DFT results

Calculations on Ac₄Al₃FeO₁₂ (space group #229) with r2SCAN+U yield a magnetic moment per atom of 0.00 μB/atom.
With r2SCAN+rVV10, we obtain for InBi (space group Cmcm) a magnetic moment per atom of 0.00 μB/atom.
With r2SCAN, we obtain for HgPt₄Te₃ (space group #8) a magnetic moment per atom of 0.00 μB/atom.
Calculations on 15R-SZn with HSE06+D3 yield a magnetic moment per atom of 0.00 μB/atom.
With r2SCAN+rVV10, we obtain for F₂N₄ScY₄ (space group #164) a magnetic moment per atom of 0.00 μB/atom.
With r2SCAN+rVV10, we obtain for CsLiMoO4 (space group F-43m) a magnetic moment per atom of 0.00 μB/atom.
Calculations on Zn2GeSiP4 (space group I-4) with r2SCAN+rVV10 yield a magnetic moment per atom of 0.00 μB/atom.
Calculations on Al₄N₁₃Na₂RbTi₆ (space group #164) with r2SCAN+rVV10 yield a magnetic moment per atom of 0.00 μB/atom.
With r2SCAN, we obtain for BCo₃Ga (space group #221) a magnetic moment per atom of 0.00 μB/atom.
With HSE06, we obtain for LiO₁₃Sn₃TaZr₂ (space group #4) a magnetic moment per atom of 0.00 μB/atom.
Calculations on C₄MoTaTi₂ (space group #119) with r2SCAN yield a magnetic moment per atom of 0.00 μB/atom.
With r2SCAN, we obtain for Sr2Ga3Ge (space group Fmmm) a magnetic moment per atom of 0.00 μB/atom.
Calculations on LiNi₂Si (space group #225) with r2SCAN yield a magnetic moment per atom of 0.00 μB/atom.
Calculations on Li₃O₄V (space group #121) with r2SCAN yield a magnetic moment per atom of 0.00 μB/atom.
With r2SCAN, we obtain for In₃Mn₄Pd₉ (space group #139) a magnetic moment per atom of 0.03 μB/atom.
Calculations on CsTi24O6N21 (space group C2/m) with r2SCAN yield a magnetic moment per atom of 0.00 μB/atom.
With r2SCANh, we obtain for NaO₁₀Tl₇U₂ (space group #1) a magnetic moment per atom of 0.00 μB/atom.
With r2SCAN, we obtain for NbPd₂Pt (space group #119) a magnetic moment per atom of 0.00 μB/atom.
Calculations on F₃GaRb (space group #129) with r2SCAN yield a magnetic moment per atom of 0.00 μB/atom.
With r2SCAN, we obtain for GeNb₅S₆SeW (space group #6) a magnetic moment per atom of 0.00 μB/atom.
Calculations on Br₂Pb (space group #164) with r2SCAN+rVV10 yield a magnetic moment per atom of 0.00 μB/atom.
Calculations on La₂Pd₆Si (space group #166) with r2SCAN yield a magnetic moment per atom of 0.00 μB/atom.
Calculations on Pd₆S (space group #164) with r2SCAN yield a magnetic moment per atom of 0.00 μB/atom.
With r2SCAN+rVV10, we obtain for Al₁₆MnVW₆Zn₈ (space group #6) (remark: the magnetic order is undecided) a magnetic moment per atom of 0.08 μB/atom.
Calculations on HfLiSe₄Tm (space group #91) with r2SCAN+rVV10 (remark: 4f moments left out) yield a magnetic moment per atom of 0.00 μB/atom.
Calculations on Ca₃Se₄Sn (space group #13) with r2SCAN yield a magnetic moment per atom of 0.00 μB/atom.
With r2SCAN+rVV10, we obtain for B₈F₃₂GdMg₃ (space group #2) (remark: the magnetic order is undecided) a magnetic moment per atom of 0.18 μB/atom.
With r2SCAN, we obtain for La8Pd8Sn4H (space group Amm2) a magnetic moment per atom of 0.00 μB/atom.
With r2SCAN, we obtain for Au₄Bi₆C₉Zr₁₂ (space group #12) a magnetic moment per atom of 0.00 μB/atom.
Calculations on La2Ru3Al (space group R-3m) with revTPSS (remark: the magnetic order is undecided) yield a magnetic moment per atom of 0.00 μB/atom.
Calculations on GeO₄Sn₂ (space group #14) with HSE06 yield a magnetic moment per atom of 0.00 μB/atom.
Calculations on In₂PtY (space group #63) with r2SCAN yield a magnetic moment per atom of 0.00 μB/atom.